First-principles data

| crystal | space group | method | remark | result |
|---|---|---|---|---|
| VGa4LiO8 | C2/m | r2SCAN+U shifted to the HSE06 gap | - | refractive index at long wavelengths 1.92; electronic permittivity 3.67; refractive index at 589 nm 1.95; birefringence at long wavelengths 0.078; birefringence at 589 nm 0.087; Abbe number 37 |
| LiSrAsS3 | P21/c | r2SCAN | - | nearest neighbours (As–S) 2.25 Å; nearest neighbours (Li–S) 2.50 Å; nearest neighbours (Sr–S) 2.97 Å |
| WCoO3F2 | Cmcm | r2SCAN+U | - | shear modulus 46.9 GPa; Young's modulus 123 GPa; Poisson ratio 0.31; density 6.15 g/cm³; hydrostatic bulk modulus 102 GPa; universal anisotropy index 1.8 |
| SnCu2 | P4/nmm | r2SCAN | - | width of hyperbolic range 0.00 eV; mean interband ε2 from 800 to 2500 nm 31 |
| Ga3Zn2Cu4 | C2/m | r2SCAN | - | resistivity times mean free path along worst axis 13.6 ×10⁻¹⁶ Ω m² |
| LiNa2PS4 | I-42m | r2SCAN + SOC | - | r2SCAN gap with the coupling 2.70 eV |
| Cu5Pt6Nb | Cmmm | r2SCAN | - | formation energy -0.35 eV/atom |
| Ca3PdGa3Ge2 | P-62m | r2SCAN | metallic, and in good metals electrons carry most of the heat | bulk over shear modulus 1.43; longitudinal sound speed 4.94 km/s; transverse sound speed 2.97 km/s; mean sound speed 3.28 km/s; Debye temperature 359 K; minimum lattice thermal conductivity 0.81 W/(m K) |
| NpSrTl2Se4 | P2/m | r2SCAN+rVV10 | - | mean Bader basin volume (Tl) 31.8 Å³; mean Bader basin volume (Sr) 19.1 Å³; mean Bader basin volume (Np) 20.9 Å³; mean Bader basin volume (Se) 35.0 Å³ |
| Ba2LuAg5S6 | C2/m | r2SCAN | - | quadrupole coupling size (Lu) 579 MHz; highest NQR line (Lu) 123 MHz |
| Cs3Mn2InBr9 | P-3m1 | HSE06 | - | sizes of the largest moments within atomic spheres (Mn) 4.50 μB; sizes of the largest moments within atomic spheres (In) 0.21 μB |
| CrO3 | Pnma | r2SCAN+rVV10 | - | elastic constant (C11) 66.1 GPa; elastic constant (C12) 12.7 GPa; elastic constant (C13) 10.7 GPa; elastic constant (C22) 33.9 GPa; elastic constant (C23) 10.5 GPa; elastic constant (C33) 22.5 GPa |
| Pt4InBi12 | Im-3 | r2SCAN+rVV10 | - | volume 28.4 Å³/atom |
| SnErCsI6 | P312 | r2SCAN+rVV10 shifted to the HSE06 gap | - | refractive index at 589 nm (across c) 2.22; refractive index at 589 nm (along c) 2.12 |
| CrGaF6 | R-3 | HSE06 | - | sizes of the largest moments within atomic spheres (Cr) 2.44 μB |
| γ-CuTi-type AgTi | - | r2SCAN | - | electrons per atom (filled shells, Ti 3d) 2.9; band centre from the Fermi level (filled shells, Ti 3d) -1.40 eV; electrons per atom (filled shells, Ag 4d) 9.8; band centre from the Fermi level (filled shells, Ag 4d) -5.15 eV |